{"formula": "In8Te2Se3S3", "case": "2D sheet", "xc": "vdW-DF2", "remark": "doubtful", "conduction band minimum below the vacuum level [eV]": 4.71}
{"formula": "SrIrBN", "sg": "P4/nmm", "case": "C substituting for N, 1 in 8", "xc": "DFT-r2SCAN", "ΔE_sub [eV]": 3.63}
{"formula": "Ag (elemental silver)", "case": "(311) surface plane, 9.8 Å film", "experimental value": "Ag (Fm-3m): mean surface energy 1.14 J/m²", "xc": "EAM (force field)", "γ_surf [J m-2]": 0.76}
{"formula": "Y4ZnSe3", "sg": "#139", "case": "substitutional Cl on the Se site (site 1 of 2), 1 in 12", "xc": "GAM", "density of states within about 0.4 eV of the Fermi energy [states/eV per atom]": 0.486}
{"formula": "Co2AuAgSn4", "sg": "#10", "case": "neutral Co-on-Sn antisite (next to 2 Ag, 1 Au, 3 Co and 3 Sn), 32-atom cell", "xc": "DFT-r2SCAN", "remark": "doubtful", "maximum local spin moment [μB]": 2.139}
{"formula": "SnS2 (tin(IV) sulfide)", "sg": "#227", "experimental value": "SnS2 (hexagonal, P-3m1): density 4.51 g/cm³", "xc": "DFT-r2SCAN", "cell length a [Å]": 10.43, "crystallographic density Dx [g/cm^3]": 4.279, "mean distance to the closest neighbouring atom [Å]": 2.577, "mean interatomic distance between tin and its 6 nearest neighbouring atoms [Å]": 2.577}
{"formula": "Ca2Mg5Y", "sg": "#139", "case": "(100) surface plane, 13.3 Å film", "xc": "DFT-HSE06", "work function φ [eV]": 3.32}
{"formula": "Sn5Ge7", "sg": "#115", "case": "substitutional Sb on the Ge site (site 4 of 4), 1 in 14", "xc": "DFT-r2SCAN", "density of states within about 0.4 eV of the Fermi energy [states/eV per atom]": 0.209}